Formula; System; Functional; Remark; Quadrupole coupling C_Q of ¹⁷O [MHz]; Field-gradient asymmetry η
low-density amorphous InGaZnO₄ (5.53 g/cm³); O atom (bonded to 1 In and 2 Ga at 1.88 to 2.24 Å), defect-free, quenched sample 8; r²SCAN; "such values missed their lab check; a learned potential made the glass"; 3.19; 0.80